Calculated properties

Task: estimate the scalar-relativistic LDA result for the Pd + Au system (two neutral atoms in free space) (lowest-lying state found, central collision (b = 0), energy in the centre-of-mass frame) (remark: not checked against measurements).
Answer: distance of closest approach (at 1 eV) 1.922 Å, distance of closest approach (at 3 eV) 1.846 Å, distance of closest approach (at 10 eV) 1.689 Å, distance of closest approach (at 30 eV) 1.487 Å, distance of closest approach (at 100 eV) 1.227 Å and distance of closest approach (at 300 eV) 0.982 Å

Q: What does DFT (PBEsol) give for the Rh-rich antiphase boundary on (1 1 1) with displacement vector 1/2[1 -1 1] in CsCl-type RhAl (remark: not checked against measurements)?
A: The antiphase boundary energy (at the chemical potential of elemental Al) is 3.047 J/m².

Task: estimate the PBEsol ΔSCF on HSE06 geometries result for an Al atom (bonded to 1 H at 1.76 Å and 4 N at 1.93 to 2.00 Å; bonded to the added H; 0.9 Å into the Al0.25Ga0.75N from the interface at the N face (000-1) of GaN) at interstitial H (charge -1; 0.3 Å into the Al0.25Ga0.75N from the interface at the N face (000-1) of GaN) in a stack of Al₀.₂₅Ga₀.₇₅N coherently grown on (0001)-oriented GaN (remark: atoms' shifts narrowly missed their lab check; one small model of the interface; the alloy is an ordered stand-in; the frozen core made Al's shifts 12% off in test molecules).
Answer: core-level Al 2p binding-energy shift (relative to the same atom without the defect) -0.62 eV, initial-state part of the Al 2p shift (relative to the same atom without the defect) -0.53 eV and final-state (screening) part of the Al 2p shift (relative to the same atom without the defect) -0.09 eV

Q: What does r2SCAN with semicore states give for an O atom (bonded to 2 In, 1 Ga and 1 Zn at 1.98 to 2.21 Å) in amorphous In-Ga-Zn-O (In:Ga:Zn = 4:2:3) (undefected host, quenched structure no. 4) (remark: such values missed their lab check; a learned potential made the glass)?
A: The quadrupole coupling C_Q of ¹⁷O is 1.83 MHz.

Task: estimate the harmonic transition-state theory on rev-vdW-DF2 result for the reaction Al(acac)(CH3)2* → Al(CH3)2* + acac* on Ru(0001) (acac: acetylacetonate) (remark: this method missed its lab check on barriers; only an estimate, as no saddle converged; further bonds break past the saddle).
Answer: log10 of the backward rate constant in s⁻¹ (300 °C, per site at unit coverages) 9.6 and log10 of the reaction probability per collision from the gas (300 °C) 0.0

Task: estimate the r2SCAN+rVV10 result for NH₂ on fluorinated bixbyite In₂O₃(111) (3.4 bridging F/nm²) (molecular adsorption, coverage 0.56 nm⁻²).
Answer: shortest bond from adsorbate N to surface In 2.25 Å, shortest hydrogen bond (N-H···F, from the adsorbate's H to the acceptor) 2.00 Å and largest change in N-H bond length on adsorption -0.008 Å

Task: estimate the DFT (PBEsol) result for Sr/Si co-substituted wurtzite GaN with cation-site fractions of 8.33% Sr and 8.33% Si (0 GPa, Ga₄₀Sr₄Si₄N₄₈ quasirandom supercell, single configuration) (remark: not checked against measurements).
Answer: electromechanical coupling kt² 2.5 %

Q: What does ωB97M-V//r2SCAN+rVV10 give for the reaction O-H* + Ti(NMe2)4 → O-Ti(NMe2)3* + HNMe2 (Ti(NMe2)4 = tetrakis(dimethylamido)titanium) on amorphous Al₂O₃ with 7.2 OH/nm² (in-plane cell area 1.11 nm²) (remark: not checked against measurements; one patch of a glass that a learned potential made; the slab has a lower form)?
A: The reaction energy (from the separated reactants to the separated products, with the surface annealed) is -2.32 eV.

Q: What does DD-RSH-CAM give for the H interstitial in anatase O₂Ti [I4₁/amd] (remark: this method missed its lab check on levels)?
A: The emission width at 300 K (hole capture at charge 0) is 0.70 eV.

Q: What does rev-vdW-DF2 give for Si2H6 adsorbed on Ni/Si-terminated NiSi(111) precovered with 2.6 Si per nm² (1.16 nm² cell) (remark: this method missed its lab check on clean surfaces; an adsorbed state may be short-lived; it binds differently on the clean surface)?
A: The change in adsorption energy from the clean surface (positive if weaker) is 0.07 eV.

Task: estimate the transition-state theory on r2SCAN+rVV10 result for MoCl5 adsorbed on a full inhibitor layer of trichloro(propyl)silane (bound by Si(nPr)Cl3 → SiC3H7* + 3 Cl*; 1.3 per nm²) on clean W(110) (lateral cell area 1.48 nm², under 10 Pa of gas) (remark: not checked against measurements; the inhibitors move aside, over an unknown barrier; with estimated vibrations).
Answer: log10 of the equilibrium fractional coverage by the intact molecule, ignoring reactions (400 °C) 0.0

Q: What does PBE0-D3(BJ)//ωB97X-D3(BJ) give for gas-phase dissociative attachment (e + Ga(CF₃)₃ → CF₃ + Ga(CF₃)₂⁻) (remark: not checked against measurements)?
A: The thermochemical threshold energy at 0 K is 0.13 eV.

Task: estimate the r2SCAN molecular dynamics result for the recoil ejection of Si(OH)2 from the surface of α-quartz SiO2(0001) with 9.7 geminal silanols per nm² (17.04 eV center-of-mass recoil of Si(OH)₂ along the outward normal, with its Si atom 1.00 Å below the highest atom and 2 Si-O bonds to the substrate, cell area 1.44 nm², T = 0 K, one trajectory) (remark: may be off, as the trajectory didn't conserve energy well).
Answer: greatest force pulling the Si(OH)2 back 9.38 eV/Å, rise of the Si(OH)2 at the greatest force 1.07 Å, angle of its flight from the normal (as the SiO(OH)2 comes clear) 40 degrees, kinetic energy of its lateral motion (as the SiO(OH)2 comes clear) 0.24 eV, kinetic energy of its rotation and vibration (as the SiO(OH)2 comes clear) 1.01 eV and kinetic energy of the slab (as the SiO(OH)2 comes clear) 3.74 eV

Task: estimate the DFT (PBEsol) result for the Ca adatom on Al₄Ca(112) (I4/mmm, Al termination) (unreconstructed surface, lowest-energy termination) (remark: not checked against measurements).
Answer: effective formation energy (against the bulk, stoichiometric crystal at 300 °C) 1.15 eV

Task: estimate the HSE06 hybrid DFT result for TiOsP [P-62m] (r2SCAN structure).
Answer: ballistic conductance per area (across the (0001) plane) 0.507 ×10¹⁵ S/m², ballistic conductance per area (across the (10-10) plane) 0.314 ×10¹⁵ S/m², ballistic conductance per area (across the (11-20) plane) 0.308 ×10¹⁵ S/m² and ballistic conductance per area (across the (10-11) plane) 0.465 ×10¹⁵ S/m²

Q: What does RPBE + Boltzmann transport with electron-phonon scattering give for CsCl-type HgLu [Pm3̄m] (remark: the same calculation in r2SCAN missed its lab check)?
A: The phonon-limited resistivity at 295 K is 18.8 μΩ cm and the electron mean free path at 295 K, as ρλ over the phonon-limited resistivity is 6.51 nm.

Task: estimate the HSE06-D3(BJ)//r2SCAN+rVV10 result for the reaction GeCl2(g) → GeCl2* (addition to dangling bonds; the Ge atom bridges the two sites) at neighbouring atoms of two dimers in one row (bare Ge and bare Ge) on clean (001) surface of germanium with 2×1 periodicity (in-plane supercell area 2.56 nm²) (remark: not checked against measurements).
Answer: reaction energy (from the separated reactants to the product) -1.66 eV

Task: estimate the rev-vdW-DF2//r2SCAN+rVV10 result for the reaction SiH3(NiPr2) → SiH3* + NiPr2* (SiH3(NiPr2) = (diisopropylamino)silane) at a full inhibitor layer of butanethiol (bound by BuSH → C4H9S* + ½ H2; 5.9 per nm²) on bare Mo(110) (1.54 nm² cell) (remark: not checked against measurements; a structure isn't fully relaxed; from a constrained structure, not a true saddle; the inhibitors move aside, over an unknown barrier).
Answer: transition-state energy (relative to the separated reactants) 5.78 eV, activation barrier (from the adsorbed state) 6.16 eV and shift of the transition-state energy by the inhibitor (inhibited less uninhibited surface, each at its best site) 8.16 eV

Task: estimate the r2SCAN-D4/SMD//B3LYP-D4 result for the reaction of the F⁻ anion with the silicon nitride model compound Si(NH₂)₃-NHSiF₃ to break the Si–N bond under aqueous conditions (1 M etchant, 3 more waters treated explicitly, associative channel) (remark: this method missed its lab check; the change with temperature is unreliable; ωB97M-V's Si-N barriers are far below those from measured etch rates).
Answer: log10 of the Eyring rate per bond in s⁻¹ (80 °C, 1 mol/L of etchant) 0.8

Q: What does DFT-LDA give for wurtzite GaN with Ca on 8.33% of the cation sites and Zr on 8.33% of the cation sites (stress-free, one quasi-random Ga40Ca4Zr4N48 cell, single domain) (remark: not checked against measurements)?
A: The elastic constant C11 is 298 GPa, the elastic constant C12 is 137 GPa, the elastic constant C13 is 113 GPa, the elastic constant C33 is 297 GPa and the elastic constant C44 is 77 GPa.

Task: estimate the RPBE on rescaled r2SCAN geometries result for Hᵢ migration in NTi₂ [P4₂/mnm] (remark: not checked against measurements).
Answer: migration barrier for diffusion along [001] (without zero-point energy) 0.08 eV and migration barrier for diffusion along [001] (with zero-point energy from r2SCAN) 0.02 eV

Task: estimate the r2SCAN meta-GGA result for Re_Nb at the unstable stacking fault along the 1/2[11̄1] slip path on (110) in Nb [Im3̄m].
Answer: Bader charge of Re (on the site nearest the fault plane) -1.55 e, distance from Re to its nearest atom (on the site nearest the fault plane) 2.694 Å, Bader charge of Re (far from the fault) -1.58 e, distance from Re to its nearest atom (far from the fault) 2.794 Å and relaxation volume (far from the fault) -4.3 Å³

Q: What does DD-PBE0 on HSE06 geometries give for S on the O site in baddeleyite-type HfO₂ (charge -1, spin 1/2, on the O site with 3 Hf at a mean 2.08 Å, about C1 symmetry, nucleus: Hf with 7 O at 2.05 to 2.26 Å, 5.58 Å from the atom with the most spin) (remark: hardly checked against measurements for such a metal; the orbital term is left out, and may be large; the isotropic part lacks core polarization)?
A: The isotropic ¹⁷⁷Hf hyperfine coupling a is 12.7 MHz and the axial ¹⁷⁷Hf hyperfine coupling b (A∥ = a + 2b) is -0.31 MHz.

Q: What does r2SCAN meta-GGA give for an O atom (bonded to 2 In and 1 Zn; to 3 In and 1 Zn without the defect; 2.77 Å from the defect) at an O vacancy holding one H (charge +1; as H on metal; the missing O was bonded to 1 In, 2 Ga and 1 Zn; nearest metals Ga at 1.8 Å, Zn at 2.0 Å, Ga at 2.3 Å, In at 2.6 Å and In at 3.3 Å) in amorphous In-Ga-Zn-O (In:Ga:Zn = 2:1:3) (remark: such values missed their lab check; a learned potential made the glass)?
A: The quadrupole coupling C_Q of ¹⁷O is 3.63 MHz and the field-gradient asymmetry η is 0.74.